Calculations on an ordered monolayer of the phosphonic acid C12H24F3O3P (R-PO(OH)2 → RPO3H* + H*, R = 12,12,12-trifluorododecyl, H* on a surface anion) on clean AlN(10-10) surface (4.32 molecules per nm², 2 per cell) with rev-vdW-DF2 (remark: this kind of calculation missed its lab check; protons moved, so the layer isn't quite the equation's product; the molecules pull a cation off the surface, and may etch it) yield a monolayer thickness d between the uppermost atoms of the uncoated substrate and of the molecules, neglecting H of 16.2 Å.
With r2SCAN+rVV10, we obtain for the reaction O-H* + SiH2(NEt2)2 → O-SiH2(NEt2)* + HNEt2 (first ligand exchange) on hydroxylated cubic bixbyite In2O3(111) with 3.4 bridging OH groups per nm² (1.78 nm² cell) a length of the newly formed Si-O bond in the product of 1.58 Å.
Calculations on a Ga atom (neighbours O at 1.86, 1.88, 1.99 and 2.02 Å; nearest metal Ga at 2.67 Å; 5.07 Å from the defect) with the most spin in its sphere at an O vacancy (charge +1; the missing O was bonded to 3 Ga; nearest metals Ga at 1.9 Å, Ga at 2.2 Å, Ga at 3.1 Å, Ga at 3.1 Å and Ga at 3.2 Å) in amorphous Ga2O3 with DFT (r2SCAN) (remark: a learned potential made the glass; this form is never the stable one in HSE06) yield an integrated s spin density within the atom's PAW sphere of 0.051 electrons, a p-orbital spin population in the atom's PAW sphere of 0.062 electrons and an on-site d spin population (PAW sphere) of 0.019 electrons.
With DFT (PBEsol), we obtain for the band of the symmetric Mo-O stretch of O bonded to Mo (one mode per cell) at the reacting site after the step N-H* + MoO2Cl2 → N-MoO2Cl* + HCl on TiN(111) with a full layer of NH in place of the next N layer (0.9 nm² cell) (remark: not checked against measurements; an idealized termination; the product may have lower forms) an IR band intensity per simulation cell (electric field along the surface normal) of 16 km/mol.
Calculations on Sn on P's site in zinc-blende GaP in F-43m (charge +1, spin 1, about C3v symmetry, nucleus: P with 4 Ga at 2.32 to 2.37 Å, 3.99 Å from the atom with the most spin, mean of 3 alike) with DD-PBE0 on HSE06 geometries (remark: the ground state is unsure; the isotropic part lacks core polarization) yield an A_iso(³¹P) of 2.82 MHz and a b(³¹P) (A∥ = a + 2b) of 5.26 MHz.
Calculations on gaseous InCl2(iPr-amd) (name: dichloro(N,N'-diisopropylacetamidinato)indium) with G0W0@ωB97X-D3(BJ)//ωB97X-D3(BJ) (remark: not checked against measurements) yield a vertical ionization energy from occupied level 14 (counted from the HOMO, degenerate levels as one) of 15.7 eV, a vertical ionization energy from occupied level 15 (counted from the HOMO, degenerate levels as one) of 15.9 eV, a vertical ionization energy from occupied level 16 (counted from the HOMO, degenerate levels as one) of 16.8 eV, a vertical ionization energy from occupied level 17 (counted from the HOMO, degenerate levels as one) of 17.3 eV, a vertical ionization energy from occupied level 18 (counted from the HOMO, degenerate levels as one) of 18.0 eV and a vertical ionization energy from occupied level 19 (counted from the HOMO, degenerate levels as one) of 19.3 eV.
With RPBE//rev-vdW-DF2, we obtain for the reaction TiCpCl3* → TiCl3* + (Cp)* on Si-terminated C54-TiSi2(111) precovered with 8.8 Si per nm² (1.36 nm² cell) (remark: it binds differently on the clean surface) a coverage-induced shift of the transition-state energy from its clean-surface value, both relative to the gas phase of 0.32 eV.
Calculations on F on N's site with added H near the interface of Si3N4 on the polar faces of GaN (3.2 Å into the GaN from interface 1, the Ga face, (0001), of GaN against Si3N4) with hybrid DFT (HSE06) (remark: one site in one model; not checked against measurements) yield a detachment energy of hydrogen as a free atom, with the charge state staying at +1 of 2.64 eV, an E_b vs. free H atom (E_F = E_v + E_g/2 in GaN, > 0 if bound) of 1.58 eV and an E_b vs. free H atom (E_F = E_c of GaN, > 0 if bound) of 1.81 eV.
With DFT (r2SCAN), we obtain for silicon substituting for indium neighboring a gallium monovacancy in CuAu-I ordered InGaAs2 in P-4m2, No. 115 (In and Ga in alternate (001) planes (the real alloy is mostly random), charge -2, atom: As with 1 Ga at 2.43 Å and 2 In at 2.59 to 2.60 Å, 2.2 Å from the defect) an As Bader charge q (ground state) of -0.55 e and a Δq_Bader(As) relative to the pristine bulk of 0.14 e.
With optB86b-vdW on r2SCAN geometries, we obtain for vacancy-mediated migration of tantalum in cubic W in Pm-3n, No. 223 (on W's site, paired with a vacancy of W) (remark: not checked against measurements) a migration energy along [100] of 2.99 eV, an upper bound on the barrier to 3D long-range migration, E_m of 3.10 eV, a highest saddle-point energy for solute jumps, relative to the most stable solute–vacancy pair of 1.05 eV and an E_b(solute–vacancy), with E_b > 0 for attraction of 0.10 eV.
Calculations on the gas-phase abstraction Nb((CH3)3CN)(N(CH3)2)3 + OH → Nb(CH3C(CH2)(CH3)N)(N(CH3)2)3 + H2O with transition-state theory with Eckart tunneling on r2SCAN-D4//ωB97X-D3(BJ) (remark: not checked against measurements; overstated, as the saddle lies below the reactants; the pair may be trapped as a complex) yield a common logarithm of the high-pressure limiting rate coefficient in cm³ molecule⁻¹ s⁻¹ at 100 °C of -9.3, a common logarithm of the high-pressure limiting rate coefficient in cm³ molecule⁻¹ s⁻¹ at 200 °C of -9.6, a common logarithm of the high-pressure limiting rate coefficient in cm³ molecule⁻¹ s⁻¹ at 300 °C of -10.0 and a common logarithm of the high-pressure limiting rate coefficient in cm³ molecule⁻¹ s⁻¹ at 400 °C of -10.4.
With DFT (r2SCAN), we obtain for zinc substituting for gallium neighboring a gallium monovacancy in zinc-blende GaAs in F-43m, No. 216 (net spin 0 μB at charge -2 and 1 μB at charge -3) (remark: the same atoms are lower as another defect; the spin is unsure; the pair isn't bound at some charges) a ΔQ in the one-dimensional configuration coordinate diagram (-2/-3) of 1.94 amu^½ Å and a peak atomic displacement for the -2/-3 charge-state pair of 0.12 Å.